Computed values

According to r2SCAN+rVV10, Fr2SnBi2 (C2/m) has a density of 7.31 g cm⁻³, a decomposition energy (negative if stable) of 35 meV atom⁻¹ and an electronic density of states at the Fermi level N(E_F) of 0.26 per eV per atom.